Computed values

According to DFT-LDA, GaNiU (space group No. 189) (remark: doubtful: it includes the strain energy of another functional's geometry) has a formation energy of -0.21 eV atom⁻¹.